BaCa2Zn2CdSn (R3m, no. 160); DFT (r2SCAN); bulk modulus: 32 GPa
Mg2SiTe4 (I-42m, no. 121); DFT (r2SCAN); bulk modulus: 25 GPa